MgAs2, slab cut parallel to the (001) plane, ca. 8 Å thick, outermost arsenic exchanged for phosphorus | LDA | electron affinity χ: 3.88 eV
GaSF in Pnnm, ultrathin sheet, 4L | PBEsol+D3 | electron affinity χ: 5.15 eV
Zn4KP3 in R-3m, (11-20) face, 4.0 Å thick | r2SCAN+rVV10 | electron affinity χ: 2.33 eV
KHfO3 in C2/c, (010) surface, 11.4 Å film | HSE06 | electron affinity χ: 1.83 eV